{"formula": "ZnMgSe2", "sg": "Cmmm", "xc": "LDA", "hole mass (harmonic mean over directions) [m_e]": 0.627}
{"formula": "CrCu2S4", "sg": "I-42m", "xc": "r2SCAN+rVV10", "hole mass (harmonic mean over directions) [m_e]": 0.730}
{"formula": "Mg2BrI3", "sg": "Pm", "case": "sheet, 2 layers", "xc": "r2SCAN+D3(BJ)", "hole mass (harmonic mean over directions) [m_e]": 0.531}
{"formula": "HgZnBeCdTe4", "sg": "I-4", "xc": "TASK", "hole mass (harmonic mean over directions) [m_e]": 0.254}
{"formula": "AlGa2S3", "sg": "Cm", "xc": "rev-vdW-DF2", "remark": "doubtful", "hole mass (harmonic mean over directions) [m_e]": 0.894}
{"formula": "cubic lanthanum aluminum oxide", "xc": "HSE", "remark": "doubtful", "hole mass (harmonic mean over directions) [m_e]": 0.837}
{"formula": "scandium thiophosphate", "sg": "P-1", "case": "isolated sheet, 2 layers", "xc": "rVV10", "hole mass (harmonic mean over directions) [m_e]": 1.811}
{"formula": "KPbF2Br", "sg": "Cmcm", "xc": "LDA", "remark": "doubtful", "hole mass (harmonic mean over directions) [m_e]": 1.568}
{"formula": "GaTeSiAs", "sg": "P3m1", "xc": "r2SCAN+D4", "hole mass (harmonic mean over directions) [m_e]": 0.257}
{"formula": "InAlPSb", "sg": "P3m1", "xc": "LAK", "hole mass (harmonic mean over directions) [m_e]": 0.247}
{"formula": "MgHg2Se2S", "sg": "P1", "xc": "LDA", "remark": "doubtful: the gap is so narrow that the bands may be inverted", "hole mass (harmonic mean over directions) [m_e]": 0.096}
{"formula": "Mg5S3TeSe", "sg": "Imm2", "xc": "MS2", "hole mass (harmonic mean over directions) [m_e]": 0.410}
{"formula": "InSiS3", "sg": "C2/m", "case": "sheet, 2 layers", "xc": "mTASK", "hole mass (harmonic mean over directions) [m_e]": 0.930}
{"formula": "TaNaOCl4", "sg": "C2/m", "xc": "optB88-vdW", "remark": "doubtful", "hole mass (harmonic mean over directions) [m_e]": 1.937}
{"formula": "SrAs2Se2S2", "sg": "P1", "xc": "TM", "remark": "doubtful", "hole mass (harmonic mean over directions) [m_e]": 1.004}
{"formula": "Au2BrI", "sg": "P42cm", "case": "isolated sheet, 2 layers", "xc": "r²SCAN", "hole mass (harmonic mean over directions) [m_e]": 0.421}
{"formula": "BiAl2SbO8", "sg": "Cmmm", "xc": "r²SCAN", "hole mass (harmonic mean over directions) [m_e]": 1.349}
{"formula": "VTaAg4P2O12", "sg": "Cm", "xc": "GGA-PBEsol", "remark": "doubtful", "hole mass (harmonic mean over directions) [m_e]": 3.938}
{"formula": "Zn3CdS3Te", "sg": "Cm", "xc": "GGA-PBEsol", "remark": "doubtful: the gap is so narrow that the bands may be inverted", "hole mass (harmonic mean over directions) [m_e]": 0.434}
{"formula": "Mg5SeTe4", "sg": "I-4m2", "xc": "GGA-PBEsol", "hole mass (harmonic mean over directions) [m_e]": 0.452}
{"formula": "CaKRbH4", "sg": "I4mm", "xc": "LDA", "remark": "doubtful", "hole mass (harmonic mean over directions) [m_e]": 2.196}
{"formula": "Li3PTe2Se2", "sg": "Pc", "xc": "BLYP", "hole mass (harmonic mean over directions) [m_e]": 0.939, "energy of mixing from Li3PSe4 and Li3PTe4 in the Pmn21 structure [meV/atom]": 4.363}
{"formula": "Tl6AsPO8", "sg": "P3", "xc": "LDA", "hole mass (harmonic mean over directions) [m_e]": 1.635}
{"formula": "Ag2CsBrCl2", "sg": "Cmcm", "xc": "r²SCAN", "hole mass (harmonic mean over directions) [m_e]": 1.602, "energy of mixing from CsAg2Br3 and CsAg2Cl3 in the Cmcm structure [meV/atom]": -0.429}